{"compound": "reaction step from Al(CH3)3F* and MoO2F* to Al(CH3)2F* and MoO2(CH3)F* on the Mo(110) facet", "method": "optB88-vdW//rev-vdW-DF2", "remark": "the same calculation in rev-vdW-DF2 missed its lab check; close to its periodic image, so may depend on the cell's size; only an estimate, as no saddle converged", "activation barrier from the separately adsorbed reactants [eV]": 0.21}
{"compound": "reaction RuCp2* + H* → Ru(Cp)* + CpH* on Ru(10-11)", "method": "RPBE//rev-vdW-DF2", "remark": "the path may rise further; a lower path, on which other bonds change too, may exist; only an estimate, as no saddle converged", "activation barrier from the separately adsorbed reactants [eV]": 1.60}
{"compound": "reaction Ti(N(CH3)2)2Cl2* + Si* → Ti(N(CH3)2)2Cl* + SiCl* on Si-terminated C54-TiSi2(111)", "method": "r²SCAN+rVV10//rev-vdW-DF2", "remark": "the same calculation in rev-vdW-DF2 missed its lab check; the surface itself rearranges; the barrier may be too low, as DFT didn't follow the whole path", "activation barrier from the separately adsorbed reactants [eV]": 0.80}
{"compound": "step RhCl(PF3)2* + Si* → Rh(PF3)2* + SiCl* on Rh(111) with a preadsorbed Si coverage of 10.2 nm⁻²", "system": "1.57 nm² cell", "method": "rev-vdW-DF2", "remark": "this method missed its lab check on clean surfaces' barriers; an adsorbed state may be short-lived; it may split as it lands; the surface itself rearranges; the barrier may be too low, as DFT didn't follow the whole path", "activation barrier from the separately adsorbed reactants [eV]": 0.44}
{"compound": "elementary step CCHCHCHC(C)O* + O* → CCHCHCC(C)O* + OH* on Ir(211)", "method": "optB88-vdW//rev-vdW-DF2", "remark": "the same calculation in rev-vdW-DF2 missed its lab check", "activation barrier from the separately adsorbed reactants [eV]": 1.77}